HfZrNi4 in F-43m, neutral Hf-on-Ni antisite, 24-atom cell / r2SCAN / density of states within about 0.4 eV of the Fermi level: 0.808 states/eV per atom
SrNiGa3 in I4mm / r²SCAN+rVV10 / density of states within about 0.4 eV of the Fermi level: 0.475 states/eV per atom
NiAl₆ in R3̄, neutral Ni-on-Al antisite, 63-atom simulation cell / PBEsol / density of states within about 0.4 eV of the Fermi level: 0.383 states/eV per atom
Ti4C2AsP in P-6m2, neutral Ti vacancy (site 2 of 2), 32-atom cell / PBEsol / density of states within about 0.4 eV of the Fermi level: 0.484 states/eV per atom
Hf6MnAs2 in P-62m, Si substituting for As, 1 in 6 / r²SCAN+rVV10 / density of states within about 0.4 eV of the Fermi level: 0.628 states/eV per atom / spin polarisation near the Fermi level: 4.19 % / net spin moment of the cell: 8.579 μB / largest spin moment on one atom: 2.588 μB
TaV₂Mn₃ in P4/mmm, neutral Ta-on-vanadium antisite, 24-atom simulation cell / r2SCAN / density of states within about 0.4 eV of the Fermi level: 0.362 states/eV per atom
TaNb₂Ag₆ in R3̄m / r2SCAN / density of states within about 0.4 eV of the Fermi level: 0.364 states/eV per atom / energy of mixing from NbAg2 and TaAg2 in the P6/mmm structure: 0.176 meV/atom
Ca₂CuN₂ in I4/mmm, Cd incorporated on the Cu sublattice, 1 out of 9 / r²SCAN-L / density of states within about 0.4 eV of the Fermi level: 0.582 states/eV per atom
ScAuIn5 in P4/mmm, Hg substituting for In (11-fold site), 1 in 20 / HSE12s / density of states within about 0.4 eV of the Fermi level: 0.369 states/eV per atom
In₃Se in R3̄m, I incorporated on the Se sublattice, 1 out of 7 / r²SCAN+SOC / density of states within about 0.4 eV of the Fermi level: 0.378 states/eV per atom
Ag₄Cu in C2/m / r²SCAN-L / density of states within about 0.4 eV of the Fermi level: 0.275 states/eV per atom
Mg₄NiCu in P4/mcc / HSE06 / density of states within about 0.4 eV of the Fermi level: 0.305 states/eV per atom
MgRuAs in Pnma / r²SCAN+SOC / density of states within about 0.4 eV of the Fermi level: 0.422 states/eV per atom
Mg₂La₂Bi₂O in I4/mmm / TM / density of states within about 0.4 eV of the Fermi level: 0.456 states/eV per atom
Ca₄Mg₃ in R3̄ / BEEF-vdW / density of states within about 0.4 eV of the Fermi level: 0.904 states/eV per atom
antiperovskite MgCo3C in Pm-3m, In substituting for Mg, 25% In / WC / density of states within about 0.4 eV of the Fermi level: 0.914 states/eV per atom / spin polarisation near the Fermi level: -19.40 % / net spin moment of the cell: 3.281 μB / largest spin moment on one atom: 0.310 μB
Mg₁₀Zn₃Ga₃ in P6̄2m / HSE06 / density of states within about 0.4 eV of the Fermi level: 0.308 states/eV per atom
Fe₁₅Pd in Pm3̄m / LDA (VWN) / density of states within about 0.4 eV of the Fermi level: 1.006 states/eV per atom / spin polarisation near the Fermi level: 8.02 % / largest spin moment on one atom: 2.460 μB
LaIrAl₂ in R3m, In incorporated on the Al sublattice (site 2 of 2), 1 out of 16 / r2SCAN / density of states within about 0.4 eV of the Fermi level: 0.651 states/eV per atom
SrAgSi in I4̄m2, Au incorporated on the Ag sublattice, 1 out of 10 / r2SCAN / density of states within about 0.4 eV of the Fermi level: 0.516 states/eV per atom
Ti₃AgCu₄ in Pmm2, neutral Ti monovacancy (next to 8 Cu and 4 Ti), 32-atom simulation cell / N12 / density of states within about 0.4 eV of the Fermi level: 0.925 states/eV per atom
Ti₄Ni₄Ge₃Si₅ in Pm / HSE06 / density of states within about 0.4 eV of the Fermi level: 0.393 states/eV per atom
Hf₃Nb₆Al₅Hg in Cmmm, small pair separation / HSEsol / density of states within about 0.4 eV of the Fermi level: 0.558 states/eV per atom
Sn₂GeSi in Pm, neutral interstitial Sn, 24-atom simulation cell / r²SCAN+SOC / density of states within about 0.4 eV of the Fermi level: 0.161 states/eV per atom
BaLa₂Se₃ in P3̄m1, neutral Ba-on-La antisite, 24-atom simulation cell / WC / density of states within about 0.4 eV of the Fermi level: 0.404 states/eV per atom
Ba8Sr6Ir in R-3 / HSE06 / density of states within about 0.4 eV of the Fermi level: 1.011 states/eV per atom
V₇Ge in Pm3̄, In incorporated on the Ge sublattice, 1 out of 4 / PBEsol / density of states within about 0.4 eV of the Fermi level: 1.068 states/eV per atom
MgRh₃B in Pm3̄m / HSE06 / density of states within about 0.4 eV of the Fermi level: 0.507 states/eV per atom
TiPd₂ in I4/mmm, Ir incorporated on the Pd sublattice, 1 out of 18 / optB88-vdW / density of states within about 0.4 eV of the Fermi level: 0.673 states/eV per atom
BaPtSnGe₂ in I4mm, Pd incorporated on the Pt sublattice, 1 out of 5 / HSE06 / density of states within about 0.4 eV of the Fermi level: 0.306 states/eV per atom
CaCu4Si3 in P4/mmm / HISS / density of states within about 0.4 eV of the Fermi level: 0.277 states/eV per atom
Hf₄Pd₄Te₁₅Cl in P3m1 / MS-PBEl / density of states within about 0.4 eV of the Fermi level: 0.375 states/eV per atom